According to r²SCAN, Fe$_2$Co$_6$Al$_{17}$Ge$_3$ (space group Amm2) has a magnetization M of 0.0 μB/atom.
According to r²SCAN, the (0 0 1) Sr$_2$(O$_2$)(OH)$_2$ surface (space group C2/m) has an IP of 3.7 eV.
At the r2SCAN0 level, LiSr$_{15}$(O$_2$)$_{16}$ (space group P1) (remark: the magnetic order is undecided) shows a magnetization M of 0.0 μB/atom.
According to r2SCAN+U, MnHfO$_3$ (space group R$\bar{3}$) has a largest atomic magnetic moment of 4.23 μB, a μ$_{0M}$ of 0.00 T and an energy of the lowest non-ferromagnetic order relative to the ferromagnetic state of -12 meV per magnetic atom.
At the r2SCAN+U level, La$_{10}$Mg$_5$Ga$_2$Ge$_3$O$_{29}$ (space group P1) shows an average volume per atom of 12 A^3/atom.
At the r2SCAN+D4 level, V$_2$O$_5$ (space group P321) shows a bulk modulus B of 6 GPa. In the lab, V2O5 (Pmmn) shows a bulk modulus of 50 GPa.
At the HSE06 with spin-orbit coupling where it matters, over all directions level, Mg4Zn3O7 (space group Cmmm) (carriers: electrons) shows a conduction-band effective mass of 0.30 mₑ.
At the r2SCAN+U level, K$_2$CuCrF$_6$ (space group Fm$\bar{3}$m) shows a ρ$_{calc}$ of 3.76 g/cm³ and an energy relative to competing phases of 54 meV per atom.
According to r2SCAN+rVV10, the (0001) surface of LiInSeS (space group P-3m1) has a semilocal ionisation potential IP = E$_{vac}$ − E$_V$ of 5.99 eV and an electron affinity at the semilocal level of 4.66 eV.
According to r2SCAN+rVV10, Cs2SiAs2 (space group Ibam) has a formation energy of -0.6 eV per atom.
At the derived from HSE06, and from the study of self-trapping (r2SCAN, with the carrier's self-interaction removed) level, Rb$_4$Nb$_4$SbO$_6$(B$_2$O$_5$)$_3$(BO$_3$) (space group P1) shows a calculated band gap minus the self-trapped hole level depth of 2.15 eV.
At the the study of doping limits (r2SCAN+rVV10, against HSE06's band edges) level, Sr$_2$NiO$_3$ (space group Immm) shows a depth of the n-type pinning level below the bottom of the conduction band of -0.50 eV.